First-principles data

Q: What does r²SCAN give for the Lu–C complex (LuHf–CO) in monoclinic hafnium oxide (space group P2<sub>1</sub>/c) (charge +2, at a 3-fold site of O, C1 symmetry, local vibrational mode: the 2nd highest of 2, mainly a stretch of O-C) (remark: its lab check passed, but had no case like this)?
A: The harmonic wavenumber is 885 cm-1, the harmonic wavenumber (¹³C in place of ¹²C at the defect's C) is 864 cm-1 and the harmonic wavenumber (¹⁸O in place of ¹⁶O at an O 1.43 Å from the defect's C) is 871 cm-1.

Task: estimate the r²SCAN molecular dynamics result for one impact of a neutral 25 eV Ar atom on Si(100)-(2×1) with Br-saturated dimers (1 Br on each dimer Si) (incident along the normal, aimed at a point 0.1 Å from the highest atom, which is Br, on a line that passes 0.10 Å from Br 2.1 Å above the top and 0.70 Å from Si at the top, slab at 0 K, depths below the host's highest atom, negative above it) (remark: one trajectory, not a mean).
Answer: depth of the projectile (at 48.8 fs) -4.20 Å

Q: What does LAK give for O on N's site in a stack of amorphous Ta<sub>2</sub>O<sub>5</sub> between TiN(001) electrodes with 5.2 more O per nm² (4.3 Å deep in the electrode from interface 1, site with 6 Ti nearest neighbours, areal density 8.6×10¹³ cm⁻²) (remark: one site in one model)?
A: The Bader charge of the O atom is -1.49 e.

Task: estimate the PBE0-D3(BJ)/SMD//B3LYP-D4 result for the hydrolysis of the Si-H bond of Si(GeH<sub>3</sub>)<sub>2</sub>F-H (SiGe cluster model) in water (3 additional explicit water molecules, pure water, associative mechanism) (remark: this method missed its lab check).
Answer: Gibbs energy of the reactant complex relative to the separated reactants (25 °C) 19.5 kJ/mol, Gibbs energy of the intermediate relative to the separated reactants (adduct, 25 °C) 65.5 kJ/mol, Gibbs energy of the second transition state relative to the separated reactants (Si-H breaks and H transfer, 25 °C) 68.0 kJ/mol and Gibbs energy of the product complex relative to the separated reactants (25 °C) -59.6 kJ/mol